Computed values

Task: estimate the a search for hops corrected in HSE06 (with a learned potential, which alone relaxed some or all structures) result for 1T-Li2NiO2 (ion: Li, by: vacancy, directions: 1).
Answer: E_m(V_Li) along the lowest-barrier path (HSE06) 0.33 eV